Calculated properties

Mo incorporated on the Sc sublattice (MoSc) in NiAs-type scandium monotelluride (substitution level 1/24) was studied in DFT (r2SCAN), where its substitution energy equals 3.71 eV. Hg substituting for Ga (next to 3 As and 1 P) in Ga3Al3PAs5 in Pmm2 (1 in 6) was studied in DFT (r2SCAN) (remark: doubtful), where its substitution energy equals 1.90 eV. Within DFT (r2SCAN), Ni incorporated on the Pt sublattice (NiPt) (next to 6 Y) in Ga₄Pt₁₃Y₆ in Im-3m (substitution level 1/26) is found to have a substitution energy of 2.25 eV. N substituting for C in Y2CI2 in R-3m (1 in 7) was studied in HSE06+D3(BJ), where its substitution energy equals -2.32 eV. In substituting for Zn in ZnCd3Se4 in P-43m (1 in 4) was studied in vdW-DF-cx (remark: doubtful: it includes the strain energy of another functional's geometry), where its substitution energy equals 0.80 eV. Within PET-MAD-S 1.6 (machine-learned potential), Br incorporated on the Se sublattice (BrSe) in AsCuIn₂Se₂ in I-4m2 (substitution level 1/10) is found to have a substitution energy of 0.22 eV. Within vdW-DF-C09, Ge substituting for Al (site 1 of 3) in Ga3Al3P5Sb in Cm (1 in 9) (remark: doubtful: it includes the strain energy of another functional's geometry) is found to have a substitution energy of 1.93 eV. Sb incorporated on the Cd sublattice (SbCd) in Cd₂O₃Zn in Imm2 (substitution level 1/10) was studied in hybrid DFT (HSE06), where its substitution energy equals 1.06 eV.